First-principles data

formula	space group	case	method	remark	γ_surf [J m⁻²]
GaAlSb2	Pmn21	(100) surface, 8.7 Å film	PET-OMat-S (machine-learned potential)	-	0.4
monoclinic CsInBr2(001) surface	C2/c	t_film = 6.7 Å	PBEsol	-	0.1
Sr4Ag	I4/m	(001) surface, 6.0 Å film	r2SCAN	-	0.5
tetragonal MnFe2Ni(110) surface	P4mm	t_film = 6.9 Å	HSE06	doubtful: it includes the strain energy of another functional's geometry	0.9
tetragonal Ba2Au5Ga(100) surface	I4mm	t_film = 16.3 Å	r2SCAN+SOC	doubtful: it includes the strain energy of another functional's geometry	0.7
rhombohedral BaLaNO(11-20) surface	R3m	t_film = 7.5 Å	HSE06	-	0.7
GaAl2P3	C2221	(110) surface, 5.2 Å film	LDA	doubtful: it includes the strain energy of another functional's geometry	1.2
Sr4Au2N	I4/mmm	(100) surface, 7.6 Å film	PBEsol	-	0.5
tetragonal Hf5Fe4Zn(110) surface	P4/mmm	t_film = 6.6 Å	PBEsol	-	2.3
Hf2MoPd	Fm-3m	(110) surface, 11.5 Å film	WC	doubtful: it includes the strain energy of another functional's geometry	2.2
Hf2ZrCo3	P4/mmm	(110) surface, 4.4 Å film	HSE06	doubtful: it includes the strain energy of another functional's geometry	2.3
cubic ScZrRuFe(110) surface	F-43m	t_film = 11.1 Å	MACE-MPA-0 (machine-learned potential)	-	1.7